Simulation summary

At the r2SCAN+rVV10 level, B2 Cr1 O6 Zn1 (R-3, #148) shows a density of 4.48 g/cm³, an energy above competing phases of 69 meV/atom and a cohesive energy of 5.79 eV/atom.
According to r2SCAN+U, Ag1 Cu24 Dy4 Na3 O32 (Im-3, #204) has a density of 6.96 g/cm³.
According to r2SCAN+D4, Bi2 C2 Sc2 Zr1 (R-3m, #166) has a density of 7.47 g/cm³, an energy above competing phases of 477 meV/atom and a states at Fermi level of 0.45 per eV per atom.
According to r²SCAN, Ag3 Cu3 Pt4 Sb4 Sc10 Sn6 (P2, #3) has a density of 7.63 g/cm³, an energy above competing phases of 29 meV/atom, a cohesive energy of 4.61 eV/atom and a states at Fermi level of 0.06 per eV per atom.
According to r2SCAN+rVV10, Tl2WO4 (C2) has a density of 8.26 g/cm³, an energy above competing phases of -8 meV/atom and a cohesive energy of 5.24 eV/atom. Experiment gives Tl2WO4 (hexagonal) a density of 7.854 g/cm³.
According to PBEsol, AlB2-type magnesium diboride (P6/mmm, #191) has a density of 2.68 g/cm³, an energy above competing phases of -15 meV/atom and a states at Fermi level of 0.23 per eV per atom. When MgB2 (P6/mmm) is measured, the density is 2.62 g/cm³ (X-ray density).
According to r²SCAN, Pd2ZnSi (P21) has a density of 9.08 g/cm³, an energy above competing phases of 14 meV/atom, a cohesive energy of 4.12 eV/atom and a states at Fermi level of 0.30 per eV per atom.
According to r²SCAN, Gd8Bi2O15 (P-3m1) has a density of 8.82 g/cm³, an energy above competing phases of 63 meV/atom and a cohesive energy of 6.36 eV/atom.
According to vdW-DF-cx, BSe (boron monoselenide) (R3m, #160) has a density of 4.61 g/cm³ and an energy above competing phases of 29 meV/atom.
According to r²SCAN, Zr3PdBi7 (Pnma) has a density of 10.70 g/cm³, a cohesive energy of 3.71 eV/atom and a states at Fermi level of 0.34 per eV per atom.
According to r2SCAN+rVV10, Cd4 Hg1 S5 (R3m, #160) has a density of 5.35 g/cm³, an energy above competing phases of 12 meV/atom and a cohesive energy of 2.81 eV/atom. Experiment gives Cd4 Hg1 S5 (phase not stated) a density of 5.492 g/cm³ (orthorhombic, X-ray density from lattice parameters).
According to r²SCAN, CaRhAs (Pnma) has a density of 6.45 g/cm³, an energy above competing phases of 27 meV/atom, a cohesive energy of 4.44 eV/atom and a states at Fermi level of 0.44 per eV per atom.
At the r2SCAN+U level, Ag2 Mo3 Ni2 O12 (P2$_{1}$2$_{1}$2$_{1}$, #19) shows a density of 5.22 g/cm³ and an energy above competing phases of -2 meV/atom.
According to r²SCAN, Al1 Si1 Ti1 (P4/nmm, #129) has a density of 3.55 g/cm³, an energy above competing phases of 118 meV/atom, a cohesive energy of 4.76 eV/atom and a states at Fermi level of 0.47 per eV per atom.
According to r²SCAN, Ge5 Sb2 Te5 (P3m1, #156) has a density of 5.97 g/cm³, an energy above competing phases of 60 meV/atom and a cohesive energy of 3.01 eV/atom.
At the r²SCAN level, F2 O12 Y8 (C2/m, #12) shows a density of 5.38 g/cm³, an energy above competing phases of 34 meV/atom and a cohesive energy of 6.88 eV/atom.
According to r²SCAN, Co2 Ge2 U1 (I4/mmm, #139) has a density of 10.39 g/cm³, an energy above competing phases of -89 meV/atom, a cohesive energy of 4.94 eV/atom and a states at Fermi level of 0.49 per eV per atom.
According to r2SCAN+rVV10, Bi4 Pt3 Rh3 Sn2 (C2/m, #12) has a density of 13.05 g/cm³, an energy above competing phases of 14 meV/atom, a cohesive energy of 4.75 eV/atom and a states at Fermi level of 0.45 per eV per atom.
At the r²SCAN level, Sb2 Sc5 Si2 (Cmce, #64) shows a density of 4.50 g/cm³, an energy above competing phases of -27 meV/atom, a cohesive energy of 4.81 eV/atom and a states at Fermi level of 0.72 per eV per atom.
According to r2SCAN+U, Ni7Al2O10 (Pmma) has a density of 5.91 g/cm³ and an energy above competing phases of 21 meV/atom.
According to r²SCAN, La1 O9 Ta3 (Pnma, #62) has a density of 8.65 g/cm³, an energy above competing phases of -3 meV/atom and a cohesive energy of 7.42 eV/atom.
According to r²SCAN, Ga2 O5 Zn2 (Cmcm, #63) has a density of 5.55 g/cm³, an energy above competing phases of 97 meV/atom and a cohesive energy of 4.37 eV/atom.
At the r²SCAN level, MgSe (magnesium selenide) (Cmmm, #65) shows a density of 3.92 g/cm³ and an energy above competing phases of 57 meV/atom. Experiment gives MgSe (rock salt, Fm-3m) a density of 4.21 g/cm³.
According to r²SCAN, Ca1 Ni1 Pt4 (P-6m2, #187) has a density of 14.00 g/cm³, an energy above competing phases of 69 meV/atom, a cohesive energy of 5.43 eV/atom and a states at Fermi level of 0.62 per eV per atom.